Computed values

DFT (PBEsol) run on SnGe₆Si [R3m], +2% biaxial strain parallel to (112̄0) finished: cell parameter a = 4.124 Å, cell length c = 40.67 Å, mass density = 4.919 g/cc, mean nearest-neighbour (NN) spacing = 2.485 Å, shortest Sn nearest-neighbour distance = 2.555 Å, maximum distance from Sn to its first-shell neighbors = 2.686 Å
DFT (PBEsol) run on CsCuSe₂ [Cmcm] finished: average volume per atom = 38.1 A^3/atom
revPBE run on MgZnO₂ [P3m1], +1% biaxial strain parallel to (0001) finished: electron effective mass = 0.25 m0
r2SCAN+D3(BJ) run on Hf₃Zr₂S₅Te₅ [P3m1], +0.5% biaxial strain parallel to (0001) finished: cell parameter a = 3.809 Å, cell length c = 31.75 Å, mass density = 6.312 g/cc, mean nearest-neighbour (NN) spacing = 2.686 Å, shortest Te nearest-neighbour distance = 2.851 Å, maximum distance from Te to its first-shell neighbors = 2.910 Å